Computed values

According to r²SCAN+rVV10//rev-vdW-DF2, CH3N(CH)CH3* -> CH3N(CH)CH2* + H* on δ-Ni2Si(100) with Ni termination, in the b < a < c setting (remark: the same calculation in rev-vdW-DF2 missed its lab check) has an ETS − EIS, with the adsorbed reactant as initial state of 0.62 eV.
According to r²SCAN+rVV10//rev-vdW-DF2, the reaction Al(CH3)F2* → Al(CH3)F* + F* on Mo(110) (remark: the same calculation in rev-vdW-DF2 missed its lab check) has an ETS − EIS, with the adsorbed reactant as initial state of 0.57 eV and an energy of the activated complex relative to the reactant in the gas phase of -1.58 eV.
According to r²SCAN+rVV10//rev-vdW-DF2, decomposition of adsorbed CCHC(C)CHCHCC to adsorbed CCHCCHCHCC and adsorbed atomic carbon on the Ru(0001) surface (remark: the same calculation in rev-vdW-DF2 missed its lab check) has an ETS − EIS, with the adsorbed reactant as initial state of 1.32 eV.
At the RPBE//rev-vdW-DF2 level, *SiHI2 → *SiHI + *I on the Ni/Si-terminated NiSi(111) facet shows an ETS − EIS, with the adsorbed reactant as initial state of 0.15 eV.
According to RPBE//rev-vdW-DF2, H transfer from adsorbed CH3CH2CH3 to the Mo/Si-terminated tetragonal MoSi2(110) surface to give CH3CH2CH2* and H* (remark: the reactant is unbound in this method, so this means little) has an ETS − EIS, with the adsorbed reactant as initial state of 1.23 eV.
According to RPBE//rev-vdW-DF2, dissociation of adsorbed CH3C(CH)N into CH3CCH* and N* on Si-terminated Mo3Si(110) has an ETS − EIS, with the adsorbed reactant as initial state of 1.40 eV.
At the rev-vdW-DF2 level, CH2CCO(ads) → CH2C(ads) + CO(ads) on Rh(111) (remark: this method missed its lab check) shows an ETS − EIS, with the adsorbed reactant as initial state of 0.16 eV and an energy of the activated complex relative to the reactant in the gas phase of -2.95 eV.
According to rev-vdW-DF2, AlH3(N(CH3)3)* decomposition to AlH3* and N(CH3)3* over Cu(111) (remark: this method missed its lab check; it probably has a faster way to split) has an ETS − EIS, with the adsorbed reactant as initial state of 0.74 eV and an energy of the activated complex relative to the reactant in the gas phase of -0.81 eV.
At the optB88-vdW//rev-vdW-DF2 level, CNH(ads) → CN(ads) + H(ads) on ε-TaN(10-11) (N termination) (remark: the same calculation in rev-vdW-DF2 missed its lab check; a much lower path may exist) shows an ETS − EIS, with the adsorbed reactant as initial state of 1.12 eV.
At the optB88-vdW//rev-vdW-DF2 level, the reaction Al(CH3CH(CH3)O)(N(CH3)2)* → Al(CH3CH(CH3)O)* + N(CH3)2* on Al-terminated γ-TiAl(110) (remark: the same calculation in rev-vdW-DF2 missed its lab check) shows an ETS − EIS, with the adsorbed reactant as initial state of 1.08 eV.
At the rev-vdW-DF2 level, Ti(CH2)(CH3)* dissociation to Ti(CH3)* + CH2* on Si-terminated TiSi2 (C54) (111) (remark: this method missed its lab check) shows an ETS − EIS, with the adsorbed reactant as initial state of 0.59 eV.
According to r²SCAN+rVV10//rev-vdW-DF2, the reaction Al(N(CH3)2)2(CH3)* → Al(N(CH3)2)(CH3)* + N(CH3)2* on Al-terminated Al3Ta(110) (remark: the same calculation in rev-vdW-DF2 missed its lab check) has an ETS − EIS, with the adsorbed reactant as initial state of 0.91 eV and an energy of the activated complex relative to the reactant in the gas phase of -2.18 eV.
According to optB88-vdW//rev-vdW-DF2, CH3(ads) → CH2(ads) + H(ads) on the Ir(111) surface (remark: the same calculation in rev-vdW-DF2 missed its lab check) has an ETS − EIS, with the adsorbed reactant as initial state of 0.43 eV.
At the optB88-vdW//rev-vdW-DF2 level, the reaction Ti(N(CH3)2)2Cl2* → Ti(N(CH3)2)2Cl* + Cl* on Al-terminated Al3Ti(110) (remark: the same calculation in rev-vdW-DF2 missed its lab check) shows an ETS − EIS, with the adsorbed reactant as initial state of 0.52 eV and an energy of the activated complex relative to the reactant in the gas phase of -1.71 eV.
At the rev-vdW-DF2 level, the reaction Al(Me-amd)* → Al* + Me-amd* on Al/Sc-terminated Al3Sc(111) (Me-amd: N,N'-dimethylacetamidinate) (remark: this method missed its lab check) shows an ETS − EIS, with the adsorbed reactant as initial state of 0.44 eV.
According to optB88-vdW//rev-vdW-DF2, the reaction Mo((CH3)3CN)2(NH3)* → Mo((CH3)3CN)(NH3)* + (CH3)3CN* on Mo/N-terminated β-Mo2N(001) (remark: the same calculation in rev-vdW-DF2 missed its lab check; the program warned about an electronic state) has an ETS − EIS, with the adsorbed reactant as initial state of 1.38 eV.
At the optB88-vdW//rev-vdW-DF2 level, *HfCl3 → *HfCl2 + *Cl on the Hf/N-terminated HfN(100) facet (remark: the same calculation in rev-vdW-DF2 missed its lab check; the program warned about an electronic state) shows an ETS − EIS, with the adsorbed reactant as initial state of 0.33 eV.
According to rev-vdW-DF2, SiCl* dissociation to Cl* and Si* on the Ni(111) surface (remark: this method missed its lab check) has an ETS − EIS, with the adsorbed reactant as initial state of 0.65 eV.
At the optB88-vdW//rev-vdW-DF2 level, the cyclo[C(CH2CH3)(SiH)CHCHCHCH](ad) → C2H5C5H4(ad) + SiH(ad) step on the mixed Ru/Si termination of CsCl-type RuSi(110) (remark: the same calculation in rev-vdW-DF2 missed its lab check) shows an ETS − EIS, with the adsorbed reactant as initial state of 0.64 eV.
At the optB88-vdW//rev-vdW-DF2 level, the reaction CH2CNCH2* → CH2CNCH* + H* on Al-terminated RuAl(100) (remark: the same calculation in rev-vdW-DF2 missed its lab check; the barrier may be too low, as DFT didn't follow the whole path) shows an ETS − EIS, with the adsorbed reactant as initial state of 1.86 eV.
At the RPBE//rev-vdW-DF2 level, the reaction SiI3N(CH3)2* → N(CH3)2* + SiI3* on Si-terminated NbSi2(10-12) (remark: only an estimate, as no saddle converged; further bonds break past the saddle; the reactant is unbound in this method, so this means little) shows an ETS − EIS, with the adsorbed reactant as initial state of 0.20 eV.